## monoclinic ordered Si$_{0.5}$Ge$_{0.5}$ (Cm), neutral germanium-site vacancy ($\mathrm{V_{Ge}}$) (site 4 of 6), in the germanium-rich limit, using a cell of 36 atoms
DFT (PBEsol) results
remark: doubtful: it includes the strain energy of another functional's geometry
defect formation energy: 3.23 eV

## tetragonal barium calcium tungstate (I4/m), neutral oxygen-site vacancy ($\mathrm{V_{O}}$) (4-fold site), 30-atom cell, chemical potentials of the pure elements
DFT (PBE) results
remark: doubtful: it includes the strain energy of another functional's geometry
defect formation energy: 6.28 eV

## monoclinic ordered Si$_{1.5}$Ge$_{0.5}$C (C2), neutral silicon-site vacancy ($\mathrm{V_{Si}}$) (next to 3 C and 1 Ge), 36-atom cell, chemical potentials of the pure elements
DFT (LDA) results
remark: doubtful: it includes the strain energy of another functional's geometry
defect formation energy: 1.64 eV

## TiTaNb2N4 (P3m1), neutral N vacancy (next to 3 Nb and 3 Ta), 32-atom cell, from the pure elements
rev-vdW-DF2 results
remark: doubtful: it includes the strain energy of another functional's geometry
defect formation energy: 4.58 eV

## trigonal AlGa$_{2}$P$_{3}$ (P3m1), neutral antisite phosphorus on the aluminum sublattice ($\mathrm{P_{Al}}$), 54-atom cell, chemical potentials of the pure elements
PET-MAD-S 1.6 (machine-learned potential) results
defect formation energy: 2.76 eV

## orthorhombic Al$_{12}$Mo$_{2}$NbTa (Pmmm), neutral antisite aluminum on the molybdenum sublattice ($\mathrm{Al_{Mo}}$), 32-atom cell, chemical potentials of the pure elements
LAK results
remark: doubtful: it includes the strain energy of another functional's geometry
defect formation energy: 2.39 eV

## CuAu-ordered silver indium selenide (P$\bar{4}$m2), neutral antisite silver on the indium sublattice ($\mathrm{Ag_{In}}$), 32-atom cell, chemical potentials of the pure elements
PBE+D3(BJ) results
defect formation energy: 1.86 eV

## orthorhombic WTaTi (Imma), neutral titanium-site vacancy ($\mathrm{V_{Ti}}$), 36-atom cell, chemical potentials of the pure elements
DFT (PBEsol) results
defect formation energy: 2.70 eV